r2SCAN+U shifted to the HSE06 gap gives FeAm2SbO7 [Imma] a calculated blueshift of the absorption onset from the bandgap of 0.09 eV, an optical absorption edge at 10 μm⁻¹ (direct transitions only) of 2.55 eV, an optical absorption coefficient for vertical transitions at a wavelength of 589 nm of 0.00 per μm and an ideal solar cell efficiency for a 0.5 μm thick absorber with direct absorption only of 16.5 %.
r2SCAN shifted to the HSE06 gap predicts that PbMnPa2O8 [Cmmm] has a calculated blueshift of the absorption onset from the bandgap of 0.60 eV, an optical absorption edge at 10 μm⁻¹ (direct transitions only) of 2.71 eV, an optical absorption coefficient for vertical transitions at a wavelength of 589 nm of 0.082 per μm and an ideal solar cell efficiency for a 0.5 μm thick absorber with direct absorption only of 10.3 %.